DFT results

Crystal; System; Theory; Remark; Result
vacuum-separated ZrO2 (100) slab containing 6 cation planes and constructed from the non-centrosymmetric orthorhombic structure (space group Pca2_1); polar axis along c, 1 × 2 lateral supercell, bare slab, 1 Ti_Zr substitutionals per 51 Å² cell, dopants in the second cation layer; r2SCAN+rVV10; "not checked against measurements; the doped film is only metastable"; "mean change on doping in the bond vectors of cation layer 1 (counted from the face near the dopants) 0.21 Å; mean change on doping in the bond vectors of cation layer 2 (counted from the face near the dopants) 0.24 Å; mean change on doping in the bond vectors of cation layer 3 (counted from the face near the dopants) 0.07 Å; mean change on doping in the bond vectors of cation layer 4 (counted from the face near the dopants) 0.04 Å; mean change on doping in the bond vectors of cation layer 5 (counted from the face near the dopants) 0.02 Å; mean change on doping in the bond vectors of cation layer 6 (counted from the face near the dopants) 0.02 Å"
vacuum-separated Hf0.5Zr0.5O2 (001) slab containing 6 cation planes and constructed from the non-centrosymmetric orthorhombic structure (space group Pca2_1); P along c, Hf and Zr in alternate planes, 1×2 periodicity, 2 OH⁻ on the positive polar surface and 2 H⁺ on the negative polar surface, doping 2 In_Hf and 1 V_O per 53 Å², dopant sites in the top cation layer of the negative polar surface; r2SCAN+rVV10; "not checked against measurements; includes a lasting rearrangement of the host"; "mean change on doping in the bond vectors of cation layer 1 (counted from the polarization's positive face) 0.00 Å; mean change on doping in the bond vectors of cation layer 2 (counted from the polarization's positive face) 0.01 Å; mean change on doping in the bond vectors of cation layer 3 (counted from the polarization's positive face) 0.02 Å; mean change on doping in the bond vectors of cation layer 4 (counted from the polarization's positive face) 0.06 Å; mean change on doping in the bond vectors of cation layer 5 (counted from the polarization's positive face) 0.21 Å; mean change on doping in the bond vectors of cation layer 6 (counted from the polarization's positive face) 0.67 Å"
substrate-free ZrO2 film 6 cation layers thick, cut parallel to the (-111) plane of the monoclinic P21/c crystal; with 2 H2O taken up on each face, doped with 1 Ge for Zr per 44 Å² cell, dopants in the outermost cation layer; r2SCAN+rVV10; not checked against measurements; "mean change on doping in the bond vectors of cation layer 1 (counted from the face near the dopants) 0.44 Å; mean change on doping in the bond vectors of cation layer 2 (counted from the face near the dopants) 0.12 Å; mean change on doping in the bond vectors of cation layer 3 (counted from the face near the dopants) 0.06 Å; mean change on doping in the bond vectors of cation layer 4 (counted from the face near the dopants) 0.03 Å; mean change on doping in the bond vectors of cation layer 5 (counted from the face near the dopants) 0.02 Å; mean change on doping in the bond vectors of cation layer 6 (counted from the face near the dopants) 0.02 Å"
vacuum-separated HfO2 (100) slab containing 6 cation planes and constructed from the non-centrosymmetric orthorhombic structure (space group Pca2_1); polarization axis c, 1×2 in-plane supercell, no surface passivation, 1 Hf replaced by Mg plus 1 O vacancy per 51 Å², substitution in the cation layer nearest the surface; r2SCAN+rVV10; "not checked against measurements; the doped film is only metastable"; "mean change on doping in the bond vectors of cation layer 1 (counted from the face near the dopants) 0.56 Å; mean change on doping in the bond vectors of cation layer 2 (counted from the face near the dopants) 0.13 Å; mean change on doping in the bond vectors of cation layer 3 (counted from the face near the dopants) 0.03 Å; mean change on doping in the bond vectors of cation layer 4 (counted from the face near the dopants) 0.01 Å; mean change on doping in the bond vectors of cation layer 5 (counted from the face near the dopants) 0.01 Å; mean change on doping in the bond vectors of cation layer 6 (counted from the face near the dopants) 0.00 Å"
vacuum-separated Hf0.5Zr0.5O2 (100) slab containing 6 cation planes and constructed from the non-centrosymmetric orthorhombic structure (space group Pca2_1); c the polar axis, planes alternately Hf and Zr, 1×2 in-plane supercell, bare, 2 Hf replaced by Lu and 1 missing O per 51 Å² cell, dopants in the middle layers; r2SCAN+rVV10; not checked against measurements; "mean change on doping in the bond vectors of cation layer 1 (counted from the face with the higher vacuum level before doping) 0.35 Å; mean change on doping in the bond vectors of cation layer 2 (counted from the face with the higher vacuum level before doping) 0.42 Å; mean change on doping in the bond vectors of cation layer 3 (counted from the face with the higher vacuum level before doping) 0.36 Å; mean change on doping in the bond vectors of cation layer 4 (counted from the face with the higher vacuum level before doping) 0.10 Å; mean change on doping in the bond vectors of cation layer 5 (counted from the face with the higher vacuum level before doping) 0.03 Å; mean change on doping in the bond vectors of cation layer 6 (counted from the face with the higher vacuum level before doping) 0.02 Å"
a free-standing (101) film of 6 cation layers cut from tetragonal (P42/nmc) ZrO2; indexed on a 3.6 × 3.6 × 5.2 Å cell, bare, doped with 1 Nb for Zr and 1 N for O per 45 Å² cell, dopants in the second cation layer; r2SCAN+rVV10; not checked against measurements; "mean change on doping in the bond vectors of cation layer 1 (counted from the face near the dopants) 0.27 Å; mean change on doping in the bond vectors of cation layer 2 (counted from the face near the dopants) 0.16 Å; mean change on doping in the bond vectors of cation layer 3 (counted from the face near the dopants) 0.09 Å; mean change on doping in the bond vectors of cation layer 4 (counted from the face near the dopants) 0.04 Å; mean change on doping in the bond vectors of cation layer 5 (counted from the face near the dopants) 0.02 Å; mean change on doping in the bond vectors of cation layer 6 (counted from the face near the dopants) 0.05 Å"
vacuum-separated HfO2 (111) slab containing 6 cation planes and constructed from the non-centrosymmetric orthorhombic structure (space group Pca2_1); polar axis c, with 1 × (OH⁻ added on the positive face and H⁺ added on the negative face), doped with 2 N for O and 1 O vacancy per 45 Å² cell, dopants in the outermost cation layer at the polarization's negative face; r2SCAN+rVV10; "not checked against measurements; includes a lasting rearrangement of the host"; "mean change on doping in the bond vectors of cation layer 1 (counted from the polarization's positive face) 0.00 Å; mean change on doping in the bond vectors of cation layer 2 (counted from the polarization's positive face) 0.00 Å; mean change on doping in the bond vectors of cation layer 3 (counted from the polarization's positive face) 0.00 Å; mean change on doping in the bond vectors of cation layer 4 (counted from the polarization's positive face) 0.02 Å; mean change on doping in the bond vectors of cation layer 5 (counted from the polarization's positive face) 0.10 Å; mean change on doping in the bond vectors of cation layer 6 (counted from the polarization's positive face) 0.56 Å"
unsupported w-ZnO(10-10) film (P6_3mc, 6 cation layers); 2×1 lateral cell (34 Å²), no adsorbates, 1 substitutional Mg at Zn sites, dopants in cation layer 1 from the surface; r2SCAN+rVV10; not checked against measurements; "mean change on doping in the bond vectors of cation layer 1 (counted from the face near the dopants) 0.03 Å; mean change on doping in the bond vectors of cation layer 2 (counted from the face near the dopants) 0.01 Å; mean change on doping in the bond vectors of cation layer 3 (counted from the face near the dopants) 0.01 Å; mean change on doping in the bond vectors of cation layer 4 (counted from the face near the dopants) 0.00 Å; mean change on doping in the bond vectors of cation layer 5 (counted from the face near the dopants) 0.00 Å; mean change on doping in the bond vectors of cation layer 6 (counted from the face near the dopants) 0.00 Å"